Simulation summary

Within r2SCAN, Ga2Sb2NP3 in P3m1, trigonal is found to have a formation enthalpy of 0.08 eV per atom. Hf3RhFe2Al3 in P-62m was studied in r2SCAN+rVV10, where its formation enthalpy equals -0.45 eV per atom. Within optB88-vdW, PbZnTe2 in R3m, rhombohedral (remark: doubtful: it includes the strain energy of another functional's geometry) is found to have a formation enthalpy of -0.23 eV per atom. Within GAM, Mg3Y3RhCuZn in P-62c, hexagonal (remark: doubtful: it includes the strain energy of another functional's geometry) is found to have a formation enthalpy of -0.23 eV per atom. Within PBEsol, TiNi2Si6 in P-3m1, trigonal is found to have a formation enthalpy of -0.42 eV per atom. In3BSb4 in Amm2, orthorhombic was studied in MACE-MPA-0 (machine-learned potential), where its formation enthalpy equals 0.14 eV per atom. Within r2SCAN+rVV10, W2CoNiSi2 in R-3m is found to have a formation enthalpy of 0.22 eV per atom. Within LDA, Mo2As2P in Imm2 (Imm2 order with 30% unlike pairs) (remark: doubtful: it includes the strain energy of another functional's geometry) is found to have a formation enthalpy of -0.31 eV per atom. WMo3VC5 in Amm2, orthorhombic was studied in PET-OMat-S (machine-learned potential), where its formation enthalpy equals -0.20 eV per atom. Within PET-MAD-S 1.6 (machine-learned potential), Mg3Y3AuSi2 in P-62m, hexagonal is found to have a formation enthalpy of -0.75 eV per atom. Within r2SCAN, Ta4Pt5 in I4/mmm, tetragonal is found to have a formation enthalpy of -0.55 eV per atom. Gd2RuIn in P63cm, hexagonal was studied in PBE+U, where its formation enthalpy equals -0.32 eV per atom. Within vdW-DF-cx, InHgGaF6 in P312, trigonal (remark: doubtful: it includes the strain energy of another functional's geometry) is found to have a formation enthalpy of -2.00 eV per atom. Within LDA, Be3Hg3SeTe5 in P3m1, trigonal (remark: doubtful: it includes the strain energy of another functional's geometry) is found to have a formation enthalpy of -0.20 eV per atom. RbKMgSnTe4 in P4222, tetragonal was studied in PBEsol, where its formation enthalpy equals -0.68 eV per atom. Within BLYP, Cu2ZnGeSTe3 in Cm (remark: doubtful: it includes the strain energy of another functional's geometry) is found to have a formation enthalpy of -0.16 eV per atom.